First-principles data

MgNbPt2 (space group P4/mmm)
functional: LDA
remark: doubtful
average band velocity magnitude at E$_{F}$: 6.075 10⁵ m/s

calcium telluride (space group P6$_{3}$/mmc, no. 194), +0.5% axial strain in the [1-100] direction
functional: HSE06
calculated smallest direct gap: 2.897 eV

IrGe2 (space group Pnnm)
functional: r2SCAN
ΔE$_{f}$: -0.23 eV/atom

SnGeSi4 (space group P3m1)
functional: r2SCAN
density of states within about 0.4 eV of the Fermi energy: 0.067 states/eV per atom